Computed values

Task: estimate the r²SCAN+rVV10 result for BaTh3RuS3 (P4/mmm, #123).
Answer: mass per unit volume 8.38 g/cm^3, crystal binding energy relative to isolated atoms 6.29 eV atom⁻¹ and density of states at the Fermi energy 0.58 per eV per atom

Task: estimate the r2SCAN result for a (101)-oriented Ta3B2 surface (P4/mbm, #127).
Answer: surface energy γ 3.70 J/m^2

Q: What does revTPSS give for hydrogen in an interstitial position (H(i)) in MoTc2Si (Fm-3m, #225) (remark: in a cell of 16 atoms)?
A: The interstitial hydrogen binding energy is -1.15 eV and the V(host + one H atom) − V(host) is 3.0 Å³.

Task: estimate the DD-RSH-CAM with spin-orbit coupling result for RbBa2Sr2Ca2H5S4 (C2/m, #12).
Answer: calculated DD-RSH-CAM minimum direct gap minus fundamental gap 0.00 eV

Task: estimate the r2SCAN result for Sm3Y2Pt2Bi (I-42m, #121).
Answer: mass per unit volume 9.43 g/cm^3, decomposition energy (negative if stable) 22 meV atom⁻¹ and density of states at the Fermi energy 0.69 per eV per atom

Q: What does HSE06+D3 give for AgMn16O48Cl15 (Pm, #6)?
A: The calculated bandgap energy is 1.24 eV.

Task: estimate the r2SCAN result for Zr11N15 (C2/m, #12).
Answer: enthalpy of formation -1.70 eV atom⁻¹

Q: What does r²SCAN+rVV10 give for Sc5Te4Se4 (C2/m, #12)?
A: The volume is 27.2 Å³ per atom.